Simulation summary

Task: estimate the LAK on r2SCAN geometries result for a Zn atom (bonded to 4 O; 2.59 Å from the defect) (the lower in coupling of 2 such) at interstitial H (charge -1; as a hydroxyl; nearest metals Zn at 2.3 Å, Zn at 2.3 Å, In at 2.5 Å, Zn at 2.6 Å and Zn at 2.6 Å) in amorphous indium zinc oxide with an atomic In:Zn ratio of 1:5 (remark: such values missed their lab check; a learned potential made the glass; it may ionize in a larger cell; metals trap two of the electrons, and in HSE06 such forms are almost never as stable as charge +1; includes a lasting rearrangement of the glass).
Answer: ⁶⁷Zn NQCC (C_Q) -17.7 MHz

Q: What does scalar-relativistic r2SCAN give for an isolated neutral Ru–Sn atom pair (lowest-energy electronic state found)?
A: The energy of the highest occupied orbital at an internuclear distance of 0.35 Å is -5.14 eV, the energy of the highest occupied orbital at an internuclear distance of 0.4 Å is -4.93 eV, the energy of the highest occupied orbital at an internuclear distance of 0.45 Å is -4.25 eV, the energy of the highest occupied orbital at an internuclear distance of 0.5 Å is -5.54 eV, the energy of the highest occupied orbital at an internuclear distance of 0.6 Å is -3.53 eV and the energy of the highest occupied orbital at an internuclear distance of 0.7 Å is -4.77 eV.

Q: What does hybrid DFT (HSE06) give for a P-on-Si substitution in disilicon dinitride oxide in Cmc21 (charge -2, spin 1/2, about C1 symmetry, nucleus: P with 1 O at 1.63 Å and 1 N at 1.76 Å, part of the defect and with the most spin) (remark: this charge is never the stable one; the isotropic part lacks core polarization)?
A: The isotropic ³¹P hyperfine coupling constant is 272 MHz and the anisotropic part of the ³¹P hyperfine tensor, (A∥ − a_iso)/2 is 300 MHz.

Q: What does ωB97M-V/SMD//B3LYP-D4 with no outer waters give for aqueous-phase [Hg(CH3N5)(OH)(H2O)2]+ (distorted seesaw, singlet, ligand bound by 1 ring N, protonated at ring N; ligand, in any protonation state: 5-aminotetrazolate)?
A: The WBI(Hg–N_ring) is 0.35 and the Hg–hydroxido Wiberg BO is 0.48.